Compound & Case & Functional & Remark & Result \\
\hline
the gas-phase protolysis Rh(CH2CHCH2)(CO)2 + PH3 → Rh(PH2)(CO)2 + CH3CHCH2 & - & transition-state theory with Eckart tunneling on ωB97M-V//ωB97X-D3(BJ) & this method missed its lab check on rates & log10 k at 100 °C (high-pressure limit, k in cm³ molecule⁻¹ s⁻¹) -25.7; log10 k at 200 °C (high-pressure limit, k in cm³ molecule⁻¹ s⁻¹) -23.2; log10 k at 300 °C (high-pressure limit, k in cm³ molecule⁻¹ s⁻¹) -21.5; log10 k at 400 °C (high-pressure limit, k in cm³ molecule⁻¹ s⁻¹) -20.3 \\
amorphous Ga-Zn-O with Ga:Zn = 2:1 & O atom (neighbours Ga at 1.83 Å (which has 4 O), Zn at 1.87 Å (3 O), Ga at 1.87 Å (5 O); 2.49 Å from the defect) at interstitial H (charge -1; as H on metal; nearest metals Ga at 1.6 Å, Zn at 1.9 Å, Ga at 3.0 Å, Ga at 3.3 Å and Ga at 3.6 Å) & DFT (r2SCAN) & such values missed their lab check; a learned potential made the glass; usually not the lowest form at this charge; includes a lasting rearrangement of the glass & electric quadrupole coupling constant C_Q of the O-17 nucleus 4.26 MHz; η (EFG) 0.29 \\
initially adsorbate-free p(2×2) buckled-dimer Si₀.₅Ge₀.₅(100), bearing 0.8 adsorbed O atoms per nm² & removal of one surface atom as GeO(g), in-plane supercell area: 1.23 nm2 & r2SCAN+rVV10 & not checked against measurements; a rebuilt layer, which a real surface needn't reach; an upper bound; one random arrangement of the alloy & energy of removal at the most favourable site found, using surface ligands where any are needed 4.98 eV \\
bare Al(111) & ordered monolayer of the carboxylic acid C19H38O2 (R-COOH → RCOO* + ½ H2, R = octadecyl), 4.84 molecules per nm², 1 per cell & rev-vdW-DF2 & not checked against measurements & work function of the unfunctionalized surface 4.32 eV \\